Calculated properties

r2SCAN gives Hf2ZrCN2 (I4/mmm) an atomic volume of 12.1 A^3/atom.